HSE06 gives a Si atom (bonded to 4 Si at 2.34 to 2.39 Å; 0.9 Å into the Si from the interface) in a stack of SiO2-on-silicon system with (110) substrate orientation (remark: one small model of the interface) a net charge on Si from ground-state IAO population analysis of -0.22 e.